Calculated properties

r²SCAN+rVV10 gives the reaction Ru(cymene)(chd·H)* + H2 → RuH(cymene)* + chd·H2 on amorphous Si3N4 with 4.3 NH2 and 4.3 NH per nm², carrying the product of N-H* + Ru(cymene)(chd) → N-Ru(cymene)(chd·H)* (1.16 nm² cell) (remark: its edge-sharing tetrahedra may be unusually reactive; one patch of a glass that a learned potential made; the reference surface relaxed to a lower form; the slab has a lower form; the surface rearranged as it relaxed) a Ru–H bond length of the newly formed bond in the product of 1.54 Å.